RPBE on r²SCAN geometries gives one impact of a neutral 15 eV Ar atom on bare Cu(111) plus 9.1 Cl/nm² (perpendicular incidence, path 0.84 Å from Cl lying 1.6 Å above the top and 0.17 Å from Cu lying 0.4 Å below the top, slab temperature 0 K, at the time of largest force on the projectile) (remark: not checked against measurements; one trajectory, not a mean) a potential energy V (zero for the slab at rest with the projectile far away) of 6.76 eV. RPBE on r²SCAN geometries gives one impact of a neutral 25 eV Ar atom on HCl-dosed β-Si₃N₄(0001) (2.7 nm⁻² HCl on 6.0 nm⁻² NH₂ and 6.0 nm⁻² NH) (incident along the normal, aimed at a point 0.1 Å from the highest Si atom, on a line that passes 1.66 Å from H 4.3 Å above the top and 1.73 Å from N 3.3 Å above the top, slab at 0 K, at the moment of the greatest force on the projectile) (remark: not checked against measurements; one trajectory, not a mean) a potential energy V (zero for the slab at rest with the projectile far away) of 8.78 eV. PBEsol on r²SCAN geometries gives one impact of a neutral 25 eV Ar atom on 1L-WSe₂ (incident along the normal, aimed at a point 0.1 Å from the highest W atom, on a line that passes 1.84 Å from Se at the top and 1.87 Å from Se at the top, slab at 0 K, at the moment of the greatest force on the projectile) (remark: not checked against measurements; one trajectory, not a mean) a potential energy V (zero for the slab at rest with the projectile far away) of 15.81 eV. r²SCAN+rVV10 on r²SCAN geometries predicts that one impact of a neutral 25 eV Ar atom on initially bare monoclinic HfO2(-111), after adding 10.7 HF per nm² (along the normal, aimed 0.1 Å from the highest Hf atom, closest distance of the line 1.08 Å to F 1.5 Å above the top and 1.79 Å to F 0.9 Å above the top, with the slab at 0 K, when the force on the projectile is greatest) (remark: not checked against measurements; one trajectory, not a mean) has a potential energy V (zero for the slab at rest with the projectile far away) of 11.45 eV. r2SCAN meta-GGA predicts that one impact of a neutral 50 eV Ar atom on free-standing SLG (θi = 0°, aim point 0.1 Å off the centre of the largest gap between the top atoms, impact parameters 1.32 Å and 1.36 Å to two C atoms at the top, T = 0 K, at the instant of maximum force on the projectile) (remark: not checked against measurements; one trajectory, not a mean) has a potential energy V (zero for the slab at rest with the projectile far away) of 21.26 eV. r2SCAN meta-GGA gives one impact of a neutral 35 eV Ar atom on initially adsorbate-free p(2×2) asymmetric-dimer Si(100) slab with Cl added at an areal density of 10.2 nm⁻² (normal incidence, aimed 0.1 Å from the highest Si atom, on a line passing 1.85 Å from an Cl 1.0 Å above the top and 0.10 Å from an Si at the top, slab at 0 K, at the moment of greatest force on the projectile) (remark: not checked against measurements; one trajectory, not a mean) a potential energy V (zero for the slab at rest with the projectile far away) of 20.65 eV. r2SCAN meta-GGA gives one impact of a neutral 5 eV F atom on 1L-MoS₂ (incident along the normal, aimed at a point 0.1 Å from the highest Mo atom, on a line that passes 1.77 Å from S at the top and 1.80 Å from S at the top, slab at 0 K, at the moment of the greatest force on the projectile) (remark: not checked against measurements; one trajectory, not a mean) a potential energy V (zero for the slab at rest with the projectile far away) of 2.95 eV. PBEsol on r²SCAN geometries gives one impact of a neutral 50 eV Ar atom on bare amorphous Al2O3 (incident along the normal, aimed at a point 0.1 Å from the highest Al atom, on a line that passes 0.10 Å from Al 0.5 Å below the top and 1.69 Å from O at the top, slab at 0 K, at the moment of the greatest force on the projectile) (remark: not checked against measurements; one trajectory, not a mean; a learned potential made the glass) a potential energy V (zero for the slab at rest with the projectile far away) of 23.74 eV.